First-principles data

Formula, Space group, Theory, ΔEf [eV atom⁻¹], measured
Ga24ReB7N32, P1, r²SCAN, -0.53, -
Ag₂CdSnSe₄, Pm, r2SCAN+rVV10, -0.33, "Ag2CdSnSe4 (orthorhombic, Cmc21): formation enthalpy -300.8 kJ/mol (298 K, EMF)"
Rb4In2S5, P-1, r²SCAN, -1.23, -
Tl₆SnBr₈, Fm3̄m, r2SCAN+rVV10, -0.88, -
CdAlAsS, R3m, r2SCAN+rVV10, -0.73, -
La₂TeI₂, R3̄m, r2SCAN+rVV10, -1.73, -
In₈ZrSi₇O₂₈, Cm, B3LYP, -2.44, -
Tb(SeO₃)F, P2₁/m, HSE, -2.48, -
HfTaPd6, P63/mmc, r²SCAN, -0.65, -
La₆RuBi₂, P6̄2m, r2SCAN+rVV10, -0.68, -
Ti₂Sn₃O₁₀, Cmm2, HSE, -2.26, -
Hf₄BN₂, R3̄m, GGA-PBEsol, -1.27, -
CdZn₂O₃, Cmc2₁, r2SCAN+rVV10, -1.51, -
Ca(N3)2, Fddd, r²SCAN, -0.20, formation enthalpy 3.5 kcal/mol (298 K)
BiB₁₅Se₁₆, Cm, r2SCAN+D4, -0.09, -
silicon diselenide, P4₂/nmc, HSE06+D3, -0.46, "SiSe2 (phase not stated): formation enthalpy -177.6 kJ/mol (single crystal, 298.15 K, fluorine combustion calorimetry)"